## LiCuGa2Se3S (Cm)
r2SCAN results
frequency of the highest optical mode at Γ in the computed cell: 413.2 cm-1
mixing enthalpy with respect to I-42m LiCuGa2Se4 and I-42m LiCuGa2S4: 3.180 meV atom⁻¹

## CdAuCuSiTe4 (I-4)
revPBE0 results
theoretical minimum direct energy gap: 1.527 eV